Simulation summary

| crystal | system | functional | remark | isotropic ⁷³Ge hyperfine coupling a [MHz] | axial ⁷³Ge hyperfine coupling b (A∥ = a + 2b) [MHz] |
|---|---|---|---|---|---|
| diamond-cubic Ge | Cᵢ center, at the measured lattice, charge +1, spin 1/2, about C2v symmetry, nucleus: Ge with 4 Ge at 2.43 to 2.45 Å, 5.54 Å from the atom with the most spin, mean of 4 alike | r²SCAN on HSE06 geometries | the isotropic part lacks core polarization | -3.66 | -0.63 |